Computed values

Within DFT-LDA, oxygen substituting for nitrogen in Ga3NP2 (No. 156) (1/4 substitution) is found to have a substitution energy of -2.03 eV.
Within PBE+D3(BJ), NbSe2Br2 (No. 12) (remark: doubtful) is found to have a mean electronic relative permittivity of 7.398 and a long-wavelength refractive index (mean over directions) of 2.720.
Within r²SCAN+D3(BJ), a sheet of ZrPtS2Se2 (Pm) (1 layer) (remark: doubtful) is found to have an electron affinity of 4.97 eV.
Within GGA-PBEsol, neutral boron in an interstitial position in L10 NiFe (32-site supercell) is found to have a density of states within about 0.4 eV of the Fermi level of 0.825 states/eV per atom, a spin polarisation near the Fermi level of -28.61 %, a net spin moment of the cell of 48.88 μB and a largest spin moment on one atom of 2.553 μB.